Calculated properties

According to PBEsol+SOC, NdTlSe2 (R-3m) (remark: not the ground state) has an electronic DOS in a window of about ±0.2 eV centered on the Fermi energy of 1.421 states/eV per atom, a highest spin magnetic moment among all atomic sites of 2.910 μB and a largest magnitude of the atomic orbital moment μ_L of 2.069 μB.